| formula | symmetry | functional | result |
|---|---|---|---|
| Ba4Ni3CoS8 | #38 | r²SCAN | Ba-5d N(EF) per eV per Ba atom 0.076; Ni-3d N(EF) per eV per Ni atom 0.91; Co-3d N(EF) per eV per Co atom 0.48; S-3p N(EF) per eV per S atom 0.15 |
| BaRuGe | P4/nmm | r²SCAN+rVV10 | plasma frequency 1.25 eV; Fermi-surface rms average of vF 1.88 ×10⁵ m/s; electrical resistivity times electron MFP 66.9 ×10⁻¹⁶ Ω m²; lowest free-carrier plasma energy 1.03 eV; highest plasma frequency ωp in any direction 1.35 eV; resistivity scaling figure of merit ρλ for the best axis 62.1 ×10⁻¹⁶ Ω m² |
| MnZnB | Cmcm | r²SCAN | density of electronic states at εF 0.35 per eV per atom |
| TaPd3Zn2 | #123 | r²SCAN | L* 80; CIELAB a* 1; yellowness (b*) 8; chroma (C*ab) 8 |
| Ti2NbNi | #123 | r²SCAN | λ at the reflectance dip 470 nm; reflectance R(λ_dip) 52 % |
| Co4Al | #87 | r²SCAN | Co-3d N(EF) per eV per Co atom 0.65; Al-3p N(EF) per eV per Al atom 0.21 |
| CoInCl6 | C2 | HSE06 | calculated energy band gap 3.5 eV |
| Ca5Ga2P6 | #55 | r²SCAN | mean atomic volume 22 Å^3/atom |
| CsTi2Br9 | #13 | r²SCAN+rVV10 | 5p-projected electron count per Cs site in the occupied bands 6.0; Cs 5p-band center vs. VBM (occupied states) -6.80 eV; 3d-projected electron count per Ti site in the occupied bands 2.5; 4p-projected electron count per Br site in the occupied bands 5.3; Br 4p-band center vs. VBM (occupied states) -1.74 eV |
| monoclinic BaIrO3 | #12 | HSE06 | 300 K effective density of valence-band states NV 3.1e+20 cm^-3 |
| Ti5PtZn2 | #139 | r²SCAN | imaginary part of the dielectric constant due to interband transitions at 3 eV 18; imaginary part of the dielectric constant due to interband transitions at 5 eV 7.3 |
| C8H18N2NiS2 | #7 | r²SCAN+rVV10 | formation enthalpy -0.1 eV/atom |
| C12H8Cl2N2O5 | #2 | r²SCAN+rVV10 | splitting of the top two valence bands 0.39 eV |
| Na4CoAuO5 | #63 | HSE06 | calculated direct gap Eg^dir 3.86 eV; calculated band-gap energy (incl. SOC) 3.81 eV |
| Sc2AlSn2 | #71 | r²SCAN | imaginary part of the dielectric constant due to interband transitions at 0.5 eV 31; imaginary part of the dielectric constant due to interband transitions at 0.75 eV 29; imaginary part of the dielectric constant due to interband transitions at 1 eV 27; imaginary part of the dielectric constant due to interband transitions at 1.25 eV 25; imaginary part of the dielectric constant due to interband transitions at 1.5 eV 22; imaginary part of the dielectric constant due to interband transitions at 2 eV 16 |
| Zr5TaRu6 | #71 | r²SCAN | imaginary part of the dielectric constant due to interband transitions at 3 eV 21; imaginary part of the dielectric constant due to interband transitions at 5 eV 14 |
| ScAuZn11 | #12 | r²SCAN | 3d-projected electron count per Sc site in the occupied bands 2.3; occupied Sc 3d band center relative to the Fermi level -1.46 eV; 5d-projected electron count per Au site in the occupied bands 9.7; occupied Au 5d band center relative to the Fermi level -5.62 eV; 3d-projected electron count per Zn site in the occupied bands 10; occupied Zn 3d band center relative to the Fermi level -7.77 eV |
| Mg2Ti4O9 | #165 | HSE06 | calculated energy band gap 0.9 eV |
| Zr6AgC4 | #63 | r²SCAN | L* 70; CIELAB a* 2; yellowness (b*) 0.00; chroma (C*ab) 2 |
| LaNiIr | P-6m2 | r²SCAN | cohesive energy per atom with spin-orbit coupling (SOC) 5.46 eV/atom |
| Y2PtCu3Ga4 | #115 | r²SCAN | 4s-projected electron count per Ga site in the occupied bands 1.2; occupied Ga 4s band center relative to the Fermi level -6.85 eV; 4p-projected electron count per Ga site in the occupied bands 2.5; occupied Ga 4p band center relative to the Fermi level -3.05 eV |
| Na2Cu2ThS4 | #12 | r²SCAN shifted to the HSE06 gap | zero-frequency electronic refractive index 2.40; electronic contribution to the dielectric constant 5.78; optical constant n at 589 nm 2.59; Δn(λ → ∞) 0.218; Δn at 589 nm 0.303; photon energy at which the direct absorption coefficient reaches 1 μm⁻¹ 2.43 eV |
| RbAgCu2Br4 | #23 | r²SCAN+rVV10 | conduction-band effective mass along a 0.35 m0; me* along b 0.54 m0; electron effective mass along c 0.59 m0 |
| Li2Pd4HgPb | R-3m | r²SCAN | formation enthalpy -0.4 eV/atom |